| compound | space group | case | method | remark | result |
|---|---|---|---|---|---|
| Pd2Co3NiSn8 | P1 | - | N12 | doubtful: it includes the strain energy of another functional's geometry | enthalpy of mixing ΔH$_{mix}$ from the C2/m end members PdNi$_2$Sn$_4$ and PdCo$_2$Sn$_4$ -1.213 meV/atom |
| tetragonal MnFe$_2$PdNi$_2$ | P4/mmm, no. 123 | (1 1 0) slab, 5.5-Å-thick slab | r²SCAN+rVV10 | - | WF 4.60 eV |
| BaRuV2O8 | P-3m1 | (10-10) surface plane, slab thickness = 9.5 Å | r²SCAN+D3(BJ)-ATM | - | WF 4.64 eV |
| WC-type ruthenium monoboride | - | (11$\bar{2}$0) slab, 9.9-Å-thick slab | DFT-HSE06 | - | computed bandgap 0.00 eV |
| LaCu3Ni2 | P6/mmm | - | SCAN+rVV10 | - | DOS near E$_F$ (about ±0.4 eV) 0.420 states/eV per atom |
| orthorhombic La$_2$Zn$_4$Ga$_3$Sn | C222, no. 21 | zirconium atom occupying a lanthanum lattice site, 1 out of 6 | DFT-PBEsol | - | substitution energy E$_{sub}$ 2.09 eV |
| rhombohedral BiSb$_2$Te$_4$ | R$\bar{3}$m, no. 166 | atomically thin sheet, 2L | rVV10 | - | WF 4.49 eV |
| tetragonal Sr$_2$HfCoO$_6$ | I4/mmm, no. 139 | - | DFT-PBEsol | - | lattice parameter a 5.512 angstrom; lattice constant c 7.793 angstrom |
| orthorhombic HfW$_2$RuO$_8$ | Cmm2, no. 35 | (0 1 0) slab, 6.9-Å-thick slab | DFT-HSE06 | - | computed bandgap 0.00 eV |
| rhombohedral In$_3$Al$_5$P$_8$ | R3m, no. 160 | nickel atom occupying an aluminum lattice site (site 4 of 5), 1 out of 20 | DFT-r2SCAN | doubtful: the moment doesn't fit the electron count, so bands are partly filled on this k-mesh | M$_{tot}$ per cell 2.809 μB; highest spin moment of any atom 1.359 μB |
| WAlO4 | C2/m | Sb substituting for W, 1 in 6 | DFT-r2SCAN | doubtful: it includes the strain energy of another functional's geometry | substitution energy E$_{sub}$ 2.76 eV |
| monoclinic La$_5$TlSe$_2$S$_2$ | Cm, no. 8 | - | PET-MAD-S 1.6 (machine-learned potential) | - | K$_0$ 77 GPa |
| tetragonal YCo$_2$Si$_2$ | I4/mmm, no. 139 | - | DFT-PBEsol | - | DOS near E$_F$ (about ±0.4 eV) 0.598 states/eV per atom |
| trigonal SrCaNi$_3$ | P3m1, no. 156 | - | DFT-HSE06 | doubtful: it includes the strain energy of another functional's geometry | enthalpy of formation -0.02 eV per atom |
| trigonal cadmium diiodide | P$\bar{3}$m1, no. 164 | atomically thin sheet, 3L | PBEsol+D3(BJ) | - | conduction band minimum below the vacuum level 4.04 eV |
| orthorhombic VCoAs | Pnma, no. 62 | (0 0 1) slab, 10.3-Å-thick slab | DFT (LDA) | - | magnetic moment 0.10 μB/atom |
| trigonal Ba$_5$V$_5$O$_{14}$ | P$\bar{3}$m1, no. 164 | zirconium atom occupying a vanadium lattice site (site 2 of 3), 1 out of 5 | DFT (LDA) | - | DOS near E$_F$ (about ±0.4 eV) 0.363 states/eV per atom; degree of spin polarisation around E$_F$ 52.56 %; M$_{tot}$ per cell 3.913 μB; highest spin moment of any atom 1.525 μB |
| monoclinic Zn$_6$S$_5$Se | C2, no. 5 | (1 0 0) slab, 11.5-Å-thick slab | r²SCAN+SOC | doubtful: it includes the strain energy of another functional's geometry | specific surface energy 0.54 J m-2 |
| tetragonal Mg$_5$PtZn$_4$ | P4/mmm, no. 123 | - | DFT-HSE06 | doubtful | DOS near E$_F$ (about ±0.4 eV) 0.234 states/eV per atom |
| monoclinic Ni$_2$Al$_5$ | C2/c, no. 15 | (0 0 1) slab, 9.9-Å-thick slab | DFT-PBEsol | - | WF 4.48 eV |
| monoclinic Hf$_4$O$_2$N$_3$ | Cm, no. 8 | - | MACE-MPA-0 (machine-learned potential) | - | K$_0$ 162 GPa |
| tetragonal Sr$_8$Ca | I4/mmm, no. 139 | (0 0 1) slab, 11.8-Å-thick slab | DFT-r2SCAN | - | avg. NN distance r$_{NN}$ 4.165 angstrom; slab thickness between the outermost nuclei 9.098 angstrom; minimum atomic pair distance r$_{min}$ 4.093 angstrom |
| trigonal Sc$_2$Hf$_3$N$_4$ | P$\bar{3}$m1, no. 164 | (10$\bar{1}$1) slab, 10.8-Å-thick slab | rev-vdW-DF2 | - | WF 3.63 eV |
| hexagonal ZrFe$_3$Ge$_2$ | P6$_3$/mmc, no. 194 | nickel atom occupying an iron lattice site (14-fold site), 1 out of 18 | PBEsol+DMFT | - | largest persistent d-electron local moment in the paramagnet 2.472 μB; maximum short-time (τ = 0) d-shell moment 2.705 μB |